DFT results

With RPA@r2SCAN, we obtain for MgBe₇C₄ [P-43m] an energy of mixing from Mg2C and Be2C in the Fm-3m structure of 171.1 meV/atom.
Calculations on CaLa₃Pt₂(110) [Pmc2₁] (13.0-Å-thick slab) with DFT (r2SCAN) yield a surface energy of 0.8 J/m².
With MGGAC, we obtain for a sheet of Hf2Pt2S3Se5 [Cm] (2 layers) (remark: doubtful) an ionization potential of 6.2 eV.
With hybrid DFT (HSE06), we obtain for the (010) surface of WVO4 [Pbcn] (5.5 Å film) (remark: not the ground state; doubtful: it includes the strain energy of another functional's geometry) a surface energy of 0.7 J/m².
With DFT (r2SCAN), we obtain for Zr5Sc3Pb8 [Cm] a density of 9.411 g/cm³, a mean distance to the nearest neighbour of 2.948 Å, a lattice constant a of 11.75 Å, a lattice constant b of 8.756 Å, a lattice constant c of 7.712 Å and a β of the conventional cell of 90.25 °.
Calculations on Ta₅VPt₂ [P-4m2] with PBEsol+DMFT yield a largest lasting moment of a d shell in the paramagnet of 0.665 μB and a largest instantaneous moment of a d shell of 1.974 μB.
Calculations on zinc incorporated on the aluminum sublattice (next to 4 Rh and 4 Ru) in RuRhCoAl₃ [P4mm] (substituted fraction x = 1/12) with hybrid DFT (HSE06) yield a density of states within about 0.4 eV of the Fermi level of 0.247 states/eV per atom.
With r2SCAN+SOC, we obtain for Si₂CSn(100) [Fmm2] (5.5-Å-thick slab) a computed smallest direct gap of 0.509 eV.
Calculations on Tl₂SeI₄(101) [I4/mmm] (11.7-Å-thick slab) with DFT (r2SCAN) yield an ionization potential of 5.5 eV.
With r2SCAN+rVV10, we obtain for La₃MnAlS₇ [P6₃] (remark: not the ground state) a largest spin moment on one atom of 4.299 μB.
With r2SCAN+D3(BJ), we obtain for InBi₃SSeTe₄ [Cm] a mean distance from In to its 4 nearest neighbours of 2.965 Å and a mean distance from Bi to its 4 nearest neighbours of 2.971 Å.
Calculations on Mg₃Pd₃Ga₂ [Cmcm] with DFT (r2SCAN) yield a density of states within about 0.4 eV of the Fermi level of 0.331 states/eV per atom.